Computed values

[PBEsol] rutile SnO2 (P42/mnm), Sc on Sn's site, charge -1: smallest eigenvalue of the on-site force-constant matrix of Sc = 11.2 eV/Å², on-site force constant of Sc along the intermediate principal axis = 14.5 eV/Å², on-site force constant of Sc along the stiffest direction = 19.2 eV/Å²
[r²SCAN] zinc indium gallium oxide ZnInGaO4 (R3m, No. 160), Sc_In defect, ordered cell, neutral defect: smallest eigenvalue of the on-site force-constant matrix of Sc = 8.4 eV/Å², on-site force constant of Sc along the intermediate principal axis = 15.8 eV/Å², on-site force constant of Sc along the stiffest direction = 15.8 eV/Å²
[PBEsol] 4H-SiC, Sc_Si defect, 4H polytype, quasicubic silicon site, -1 charge state (remark: from a small supercell, whose images affect the defect strongly): smallest eigenvalue of the on-site force-constant matrix of Sc = 16.8 eV/Å², on-site force constant of Sc along the intermediate principal axis = 20.8 eV/Å², on-site force constant of Sc along the stiffest direction = 20.8 eV/Å²